DFT results

Task: estimate the DFT-PBEsol result for PdCuSn4 (space group P4/mmm, #123).
Answer: density of electronic states g(E) within roughly 0.2 eV on either side of the Fermi level 0.372 states/eV per atom, G_VRH 17.59 GPa, Young's modulus E in the Hill approximation 49.33 GPa, C11 105.4 GPa, C12 81.32 GPa and C13 64.18 GPa

Task: estimate the MACE-MPA-0 (machine-learned potential) result for MgPb5Se6 (space group R32, #155).
Answer: ΔH_f -0.58 eV per atom

Task: estimate the hybrid DFT (HSE06) result for KAuBa2Sb2 (space group P-6m2).
Answer: calculated band gap 0.00 eV

Q: What does DFT (r2SCAN) give for Ag5Ge (space group R32, #155)?
A: The bulk modulus B is 99 GPa.

Task: estimate the DFT (LDA) result for Co2IrNi3Ga2 (space group P-4m2, #115).
Answer: bulk modulus B 240 GPa

Task: estimate the vdW-DF-cx result for ordered AgTe0.5S0.5 (space group Cmc21, #36) (remark: doubtful: it includes the strain energy of another functional's geometry).
Answer: ΔH_f 0.01 eV per atom

Q: What does DFT (r2SCAN) give for CuAgBiF8 (space group Cm) (-2.25% uniaxial strain along [100])?
A: The cell volume per atom is 14.4 Å3/atom.

Task: estimate the GW (G₀W₀@r2SCAN) result for Pb2SnHf3O9 (space group Cmmm).
Answer: strong-absorption onset (α = 10 μm⁻¹) 3.777 eV, reflectance at 589 nm 19.22 %, refractive index n (λ = 589 nm) 2.561, imaginary part of the refractive index at 589 nm 0.000, refractive index n (λ = 193 nm) 2.521 and imaginary part of the refractive index at 193 nm 1.669

Task: estimate the DFT (r2SCAN) result for ordered Sn0.5Ge0.5Pb2 (space group Cm, #8).
Answer: volumetric mass density 7.564 g/cm^3, average distance from each atom to its closest neighbor 2.785 Å, a-axis lattice constant 15.71 Å, unit-cell parameter b 4.690 Å, unit-cell parameter c 6.731 Å and conventional unit cell angle β 115.4 degrees

Q: What does DFT (r2SCAN) give for Nb6MoOs (space group Pmmm, #47)?
A: The density of electronic states g(E) within roughly 0.2 eV on either side of the Fermi level is 0.631 states/eV per atom.

Task: estimate the LAK result for YSc2SiC (space group P4/mmm).
Answer: calculated band gap 0.00 eV

Task: estimate the BEEF-vdW result for Ti5ZnPb2 (space group I4/mmm, #139) (on the lattice of Ti5ZnGa2).
Answer: density of electronic states g(E) within roughly 0.2 eV on either side of the Fermi level 0.956 states/eV per atom